| Compound | Symmetry | System | Functional | Lowest ω<sub>opt</sub>(Γ) (< 0 if imaginary) [1/cm] |
|---|---|---|---|---|
| Au<sub>2</sub>AgZn | P4/mmm | at 6 GPa | HSE06 | 73.43 |
| In2Al2P3Sb | R3m | +1% biaxial strain in the (11-20) plane | PET-OMat-S (machine-learned potential) | 41.31 |
| Mg<sub>2</sub>AuZn<sub>3</sub> | R-3m | - | PBEsol | 50.06 |
| Sb<sub>2</sub>Te<sub>2</sub>Se | P2<sub>1</sub>/m | - | PET-OMat-S (machine-learned potential) | 27.11 |